| Crystal | Case | Theory | Remark | Result |
|---|---|---|---|---|
| H-covered Si(001)-2×1, with its top two layers of Ge | reaction H* + H* → H2(g) (recombinative desorption) at neighbouring atoms of two dimers in one row (Ge-H and Ge-H), surface supercell of 2.36 nm² | HSE06-D3(BJ)//r²SCAN+rVV10 | r2SCAN+rVV10 missed its lab check on barriers | activation barrier 1.72 eV; reverse activation barrier measured from the adsorbed final state 0.02 eV; effective energy barrier including the desorption step (largest climb from any state to any later state) 1.74 eV |
| third transition state in the aqueous cleavage of the Si-Si bond of SiH2(SiH3)-SiH3 (a cluster model of silicon) by OH⁻ with N(CH3)4⁺ | 3 further explicit waters, etchant at 1 mol/L, its parts already together, associative path; at this point: H transfer | ωB97M-V/SMD//B3LYP-D4 | - | central Si atomic charge (IAO) 0.83 e; leaving-silicon IAO charge -0.09 e |
| outward migration of carbon at Ta(110) | 1.6 C/nm², most stable site at 2.15–4.3 Å depth → most stable site at depth ≤ 2.15 Å | RPBE on rescaled rev-vdW-DF2 geometries | - | effective barrier for the overall process, ZPE not included 1.91 eV |
| beta-Si<sub>3</sub>N<sub>4</sub> | defect pair of a silicon antisite on the nitrogen site and the nitrogen vacancy, on N bonded to 3 Si at 1.73 Å on average and N bonded to 3 Si at 1.74 Å on average, magnetization 0 μB per cell at charge +2 and 1 μB per cell at charge +1, not the lowest-energy form at charge +2 | r²SCAN | such values missed their lab check | full width at half maximum of the emission band at 0 K for electron capture at charge +2 0.58 eV |